Computed values

r2SCAN meta-GGA run on VRuAlO5 (P21/c) finished: average volume per atom = 9 Å³ per atom